We ran r²SCAN on Ga8NiTi16Zr16C24 (space group P-6m2, no. 187) (NSP calculation) and found that its ρ is 5.95 g/cc, its crystal binding energy relative to isolated atoms is 6.67 eV/atom and its N(E_F) is 0.227 per eV per atom.